Computed values

We ran r²SCAN on Re on Si's site in amorphous La2Si2O7 (mean over sites) (remark: the same calculation in HSE06 failed its lab check; a learned potential made the glass) and found that its (3+/2+) thermodynamic transition level above the valence band edge is 1.01 eV, its (2+/+) thermodynamic transition level above the valence band edge is 1.91 eV, its (+/0) thermodynamic transition level above the valence band edge is 2.46 eV, its (0/−) thermodynamic transition level above the valence band edge is 3.16 eV and its (2+/0) thermodynamic transition level above the valence band edge is 2.18 eV. When a substitutional Nb impurity at the Ge site (Nb_Ge) in amorphous germanium-oxygen (33.3 at.% Ge and 66.7 at.% O) (mean value for the sites sampled) is calculated with HSE06 (remark: this method failed its lab check; a learned potential made the glass; often metastable), the (0/−) thermodynamic transition level above the valence band edge is 4.76 eV and the (0/−) thermodynamic transition level below the conduction band edge is 0.47 eV.